Q: What does r2SCAN + Boltzmann transport give for bcc molybdenum (110) surface beneath a thin Al2O3 film quenched from the melt (layer of 49 atoms per nm², mean of 2 samples, 112 Å² surface cell) (remark: this method missed its lab check; a learned potential made the layer)?
A: The 1 − p, with p the Fuchs specularity parameter (0 for specular reflection) is 0.641, the current-direction-averaged slope of film resistivity versus inverse thickness per surface, thick-film limit is 6.75 μΩ cm nm, the thickness-normalized surface resistivity contribution, Δρ·t per surface, thick film, [001] current direction is 7.61 μΩ cm nm and the thickness-normalized surface resistivity contribution, Δρ·t per surface, thick film, [1-10] current direction is 5.89 μΩ cm nm.

Task: estimate the transition-state theory on HSE06-D3(BJ)//r2SCAN+rVV10 result for the reaction O-H* + MoO2Br2 → O-MoO2Br* + HBr at a full inhibitor layer of (dimethylamino)trimethylsilane (bound by SiMe3(NMe2) + H* → SiC3H9* + C2H7N; 2.7 per nm²), less one molecule per cell, on amorphous Al2O3 with 7.2 OH/nm² (1.11 nm² cell, gas at 10 Pa) (remark: not checked against measurements; one patch of a glass that a learned potential made; the slab has a lower form; with estimated vibrations).
Answer: log10 of the net rate per site in s⁻¹ at 250 °C, ignoring competing reactions 4.1, log10 of the net rate per site in s⁻¹ at 400 °C, ignoring competing reactions 4.1 and log10 of the net rate per site in s⁻¹ at 550 °C, ignoring competing reactions 4.0

Task: estimate the HSE06-D3(BJ)//r2SCAN+rVV10 result for the etch step (*Si)SiHCl2 → *SiH + SiCl2(g) (SiCl2 leaving) on H-terminated Si(111) (one H per surface Si atom) (1.15 nm² cell) (remark: r2SCAN+rVV10 missed its lab check on desorption).
Answer: reaction energy to separated products 2.15 eV and desorption energy E_des of the volatile product 0.56 eV

Task: estimate the DLPNO-CCSD(T)/CBS//B3LYP-D4 plus ωB97M-V/SMD solvation with no outer waters result for the aqueous equilibrium [Hf(OH)4(H2O)2] + C2H2O4 ⇌ [Hf(C2O4)(OH)2(H2O)3] + H2O (ligand, in any protonation state: oxalate) (remark: not checked against measurements, and ωB97M-V/SMD's mean absolute error on binding constants is 8.1 log units).
Answer: log K at 25 °C 15.2

Q: What does r2SCAN+rVV10//rev-vdW-DF2 give for the reaction Zr(cyclo[CCHCHCHCH])(N(CH3)2)3* → Zr(N(CH3)2)3* + cyclo[CCHCHCHCH]* on Si-terminated ZrSi2(021) (axes c < a < b) (remark: the same calculation in rev-vdW-DF2 missed its lab check)?
A: The energy barrier for the surface reaction from the adsorbed initial state is 1.31 eV.

Task: estimate the a collision-limit estimate on ωB97M(2)//PBE0-D3(BJ) result for the gas-phase reaction LiBr → Li + Br (remark: not checked against measurements).
Answer: upper-limit estimate of log10(k_∞ / s⁻¹) at T = 200 °C -29.9, upper-limit estimate of log10(k_∞ / s⁻¹) at T = 300 °C -22.1 and upper-limit estimate of log10(k_∞ / s⁻¹) at T = 400 °C -16.6

Task: estimate the DD-PBE0 on r2SCAN geometries result for one Bi interstitial in FSG (SiOF) with 7% F (mean over cells' lowest sites) (remark: not checked against measurements; the glass is a bond-switching model).
Answer: (+3/+2) charge transition level above the VBM 2.56 eV, (+2/+1) charge transition level above the VBM 4.13 eV, (+1/0) charge transition level above the VBM 5.90 eV and (0/-1) charge transition level above the VBM 8.92 eV

Q: What does LDA give for polar orthorhombic (Pca21) Hf0.5Zr0.5O2 with V on 12.5% of the cation sites and N on 6.25% of the anion sites (stress-free, one quasi-random Hf14Zr14V4O60N4 cell) (remark: not checked against measurements)?
A: The unit-cell edge length a is 5.223 Å, the lattice constant b is 4.967 Å and the lattice parameter c is 5.005 Å.